Simulation summary

| compound | space group | case | method | magnetic moment of Co (on the lowest site in or beside the fault) [μB] | magnetic moment of Co (far from the fault) [μB] |
|---|---|---|---|---|---|
| Ge | Fd-3m | interstitial Co at the extrinsic stacking fault on (111), charge +1 | DFT-r2SCAN | 1.76 | 1.76 |